crystal & space group & system & functional & result \\
\hline
Gd2O7Si2 & No. 12 & (3 1 -1) face & r2SCAN & surface energy γ 1.23 J/m² \\
BaIn2La5 & No. 123 & - & anisotropic Eliashberg theory in PBEsol & superconducting critical temperature Tc (anisotropic Migdal–Eliashberg) 6.6 K \\
Tl2InGaTe4 & I-42m & temperature: 600, bands: hse06, carriers: electrons, doping: 19 & derived from AMSET without the carriers' screening of phonons (r²SCAN's bands fitted to HSE06's, with spin-orbit coupling), and from the phonons' Boltzmann equation (r²SCAN+rVV10) & peak n-type ZT at 600 K with the lattice thermal conductivity scaled from 300 K 1.82 \\
As2Se2SiZn3 & No. 115 & - & r²SCAN+rVV10 & total magnetic moment per atom 0.00 μB/atom \\
Ti3Ni2Ga & Fd-3m & - & r2SCAN & E_form -0.44 eV/atom \\
AlB4Mg2Si & No. 187 & - & r2SCAN & B0 138 GPa \\
Al5HfSiZr & No. 25 & - & r2SCAN & B0 116 GPa \\
Lu2FeCo3 & P4332 & (211) surface & r2SCAN & surface energy γ 1.97 J/m² \\